DFT results

Calculations on o-HfO$_2$:Zr (Pca2₁, 50% of cations) with the dopants filling successive neighbouring cation planes stacked along [010] (stress-free, Hf16Zr16O64 cell, uniform polarization reversal with oxygen crossing the cation planes, through Pbcm) with r2SCAN+rVV10 (remark: not checked against measurements) yield a switching barrier of 149.3 meV per formula unit, an energy of the reversed state relative to the start, with the dopants left in place of 0.0 meV per formula unit and a spontaneous polarization (half the charge switched along c) of 67.5 μC/cm².